LDA gives Cs₃HF₂ (P3̄m1, #164) a single-crystal elastic constant C33 of 33.00 GPa, a single-crystal elastic constant C44 of 16.27 GPa, a VRH Poisson's ratio of 0.308, a longitudinal wave velocity of the polycrystalline aggregate of 2.828 km/s, a transverse sound velocity v_t of the polycrystalline aggregate of 1.491 km/s and an elastic-constant Debye temperature T_D of 168.3 K.
r2SCAN predicts that LiLaNBr (R3m, #160) has a cell volume per atom of 21.5 A^3/atom.